Calculated properties

LiGeBO4 (space group I-4); hybrid DFT (HSE06); calculated direct band gap 7.08 eV